r2SCAN+rVV10 gives HfCp(NMe2)3 adsorbed on amorphous SiO2 with 4.1 Si-CH3 per nm² (coverage 0.69 per nm², intact) (remark: one small patch, and a learned potential made the glass) a shortest non-bonded adsorbate Hf to surface H distance of 3.44 Å, a maximum change in Hf–C bond length upon adsorption of 0.032 Å and a maximum change in C–N bond length upon adsorption of -0.010 Å.

r2SCAN+rVV10 gives HfCl$_{4}$ on the fully Si–H terminated 4H-SiC(0001) surface (adsorbed as the whole molecule, 1.02 per square nanometre) a shortest non-bonded adsorbate Hf to surface H distance of 3.38 Å and a maximum change in Hf–Cl bond length upon adsorption of 0.003 Å.